Simulation summary

formula  case  theory  remark  wavenumber ν̃ of the lowest of three localised nitrogen vibrations in a static lattice [cm-1]  middle of the three vibrational frequencies of N (host atoms fixed) [cm-1]  largest of the three nitrogen vibration frequencies in the rigid-lattice approximation [cm-1]
N at a subsurface interstitial site of the Ni/Si-terminated NiSi(010) surface  a, b, c labelled so that b < a < c, 1.7 N atoms per square nanometre, most stable site 2.15 to 4.3 Å beneath the surface  rev-vdW-DF2  run without spin, though it may be magnetic  437  514  693